Crystal & Case & Functional & Remark & Peak cross-section of the O K-edge absorption (1st of 4 peaks) [Mb] & Peak cross-section of the O K-edge absorption (2nd of 4 peaks) [Mb] & Peak cross-section of the O K-edge absorption (3rd of 4 peaks) [Mb] & Peak cross-section of the O K-edge absorption (4th of 4 peaks) [Mb] \\
\hline
amorphous InGaZnO$_4$ with a low mass density of 5.24 g cm⁻³ & O atom (neighbours Ga at 2.05 Å (which has 5 O), In at 2.16 Å (5 O), In at 2.21 Å (4 O), In at 2.23 Å (5 O); 2.44 Å from the defect) at an O vacancy (charge 0; the missing O was bonded to 2 In and 1 Ga; nearest metals In at 2.4 Å, In at 2.5 Å, Ga at 3.1 Å, Ga at 3.4 Å and In at 3.5 Å), smeared by 1 eV, energy axis anchored to the peak position measured for ZnO & r2SCAN with half a core hole & not checked against measurements; a learned potential made the glass & 1.08 & 1.04 & 0.60 & 0.41 \\